Q: What does DD-PBE0 on HSE06 geometries give for the Y_{Al}–Y_{Al} center in wurtzite AlN (P63mc) (charge -1, spin 1/2, about Cs symmetry, nucleus: Al with 4 N at 1.79 to 1.92 Å, 3.28 Å from the atom with the most spin) (remark: the sign means little, as η is near 1)?
A: The ²⁷Al quadrupolar coupling constant is 4.68 MHz.

Task: estimate the r2SCAN on HSE06 geometries result for the Ga_{Al}–Cl_{O} center in alpha-Al2O3 (charge +2, spin 1/2, about C1 symmetry, nucleus: Al with 5 O at 1.77 to 2.04 Å and 1 Cl at 2.27 Å, 2.01 Å from the atom with the most spin).
Answer: ²⁷Al quadrupolar coupling constant 6.95 MHz and local spin population from Voronoi analysis -0.005 electrons

Q: What does r2SCAN on HSE06 geometries give for the Y_{Hf}–Al_{Zr} center in ordered Hf0.5Zr0.5O2 (Pc) (polar orthorhombic phase, Hf and Zr in alternate (001) planes, charge -1, spin 1/2, about C1 symmetry, nucleus: Al with 6 O at 1.92 to 2.01 Å, part of the defect, 1.92 Å from the atom with the most spin) (remark: this charge is never the stable one)?
A: The ²⁷Al quadrupolar coupling constant is 3.23 MHz and the local spin population from Voronoi analysis is -0.009 electrons.

Q: What does DD-PBE0 on HSE06 geometries give for the O_{i}–Al_{Y} center in bixbyite Y2O3 (charge +1, spin 1/2, on the Y site with 6 O at a mean 2.28 Å, about C1 symmetry, nucleus: Al with 5 O at 1.82 to 2.09 Å, part of the defect, 3.03 Å from the atom with the most spin) (remark: this charge is never the stable one)?
A: The ²⁷Al quadrupolar coupling constant is -6.81 MHz and the local spin population from Voronoi analysis is -0.004 electrons.

Task: estimate the r2SCAN on HSE06 geometries result for the Li_{Ga}–Al_{Ga} center in beta-Ga2O3 (C2/m) (charge +1, spin 3/2, on the Ga site with 4 O at a mean 1.84 Å and the Ga site with 6 O at a mean 2.00 Å, about C1 symmetry, nucleus: Al with 6 O at 1.87 to 2.02 Å, part of the defect, 1.94 Å from the atom with the most spin) (remark: the ground state is unsure; the sign means little, as η is near 1).
Answer: ²⁷Al quadrupolar coupling constant 3.01 MHz